{"compound": "ScZrGa", "space_group": "P4/nmm", "method": "HSE06", "density of states N(E) averaged over approximately EF ± 0.2 eV [states/eV per atom]": 0.611}
{"compound": "BaP₂Ti", "space_group": "R3̄m", "system": "on the lattice of BaZrP2", "method": "vdW-DF-C09", "remark": "without LO-TO splitting", "highest-frequency Γ mode without LO–TO splitting [cm-1]": 278}
{"compound": "Pb₂SSe₂Te", "space_group": "P3m1", "method": "r²SCAN+rVV10", "density [g/cm3]": 6.484, "mean distance to the closest neighbouring atom [Å]": 2.773, "lattice constant a [Å]": 4.387, "cell parameter along the c axis [Å]": 11.25, "average first-shell bond length around the Pb site [Å]": 3.031}
{"compound": "C₂GeSc₆Si", "space_group": "Fm3̄m", "method": "SevenNet-0 (machine-learned potential)", "GH [GPa]": 35.31, "VRH Young's modulus [GPa]": 94.71, "Γ-point frequency of the computational cell's topmost phonon branch [cm-1]": 569.3, "mixing energy relative to Sc₃SiC and Sc₃GeC in the Pm3̄m structure [meV per atom]": -3.613, "Hill-averaged Poisson ratio": 0.341, "polycrystalline longitudinal sound velocity [km/s]": 6.191}
{"compound": "Hg₃MgS₂Te₂", "space_group": "R3m", "method": "PBEsol", "atomic volume [A^3/atom]": 29.4}
{"compound": "Au₃C₆Li₂Na", "space_group": "R32", "method": "LDA", "heat of formation [eV/atom]": 0.51}
{"compound": "InRh₂Zn", "space_group": "Fm3̄m", "method": "MS-PBEl", "density of states N(E) averaged over approximately EF ± 0.2 eV [states/eV per atom]": 0.307, "average band velocity magnitude at EF [10⁵ m/s]": 7.220}
{"compound": "I₂Sr", "space_group": "R3̄m", "method": "rVV10", "wavenumber of the lowest-lying optical phonon at the Brillouin zone centre (negative if imaginary) [cm-1]": 70.73}
{"compound": "C₂I₄S₂", "space_group": "P2₁/c", "method": "r²SCAN+D3(BJ)", "remark": "doubtful", "hole conductivity effective mass (directional harmonic mean) [m₀]": 0.770}
{"compound": "Cu₂Ge₂Y", "space_group": "I4/mmm", "method": "AM05", "density of states N(E) averaged over approximately EF ± 0.2 eV [states/eV per atom]": 0.226}
{"compound": "Ba₂Bi₂O₂S₃", "space_group": "C2/m", "method": "r2SCAN", "minimum distance from O to its nearest neighbors [Å]": 2.065, "largest O–ligand distance in the first coordination shell [Å]": 2.065}
{"compound": "Fe₃Hf₂Ru₃Si₃Ti", "space_group": "Imm2", "method": "SCAN+rVV10", "remark": "doubtful: it includes the strain energy of another functional's geometry", "heat of formation [eV/atom]": -0.73}
{"compound": "AgBaGaZn₂", "space_group": "I4mm", "method": "PBEsol", "bulk elastic modulus [GPa]": 55}
{"compound": "Na3ReO4", "space_group": "I-42m", "method": "r²SCAN+D3(BJ)", "hole conductivity effective mass (directional harmonic mean) [m₀]": 5.202}
{"compound": "C₃Ta₄V₂", "space_group": "P3m1", "method": "PBEsol", "heat of formation [eV/atom]": -0.58}
{"compound": "BeS₃Te₂Zn₄", "space_group": "R3m", "system": "+1% biaxial strain in the (10-10) plane", "method": "PET-OMat-S (machine-learned potential)", "wavenumber of the lowest-lying optical phonon at the Brillouin zone centre (negative if imaginary) [cm-1]": 32.73}
{"compound": "B8 BeTe", "method": "WC", "remark": "doubtful: it includes the strain energy of another functional's geometry", "relative energy vs. the sphalerite-type polymorph [meV per atom]": 407.8}
{"compound": "GeSe", "space_group": "Cmc2₁", "system": "on the lattice of SiSe", "method": "HSE06", "calculated Eg [eV]": 0.84, "expt.": "unstrained GeSe (orthorhombic): band gap 1.2 eV (approximate value)"}
{"compound": "As₂Cs₂Ga₂O", "space_group": "C2/m", "method": "PBEsol", "remark": "doubtful", "static εr": 12.7}
{"compound": "PtS₂Se₂Zr", "space_group": "P3̄m1", "method": "rVV10", "remark": "without LO-TO splitting", "highest-frequency Γ mode without LO–TO splitting [cm-1]": 309}
{"compound": "Mo₃NiTa₂", "space_group": "R3̄m", "method": "MACE-MPA-0 (machine-learned potential)", "remark": "without LO-TO splitting", "highest-frequency Γ mode without LO–TO splitting [cm-1]": 252}
{"compound": "AlCoIrTi", "space_group": "F4̄3m", "method": "SCAN", "calculated Eg [eV]": 0.00}
{"compound": "As₂Cu₃K₃", "space_group": "R3̄m", "method": "PBEsol", "calculated Eg [eV]": 1.17}
{"compound": "LiNiSiY", "space_group": "F4̄3m", "method": "r²SCAN50", "calculated Eg [eV]": 2.36}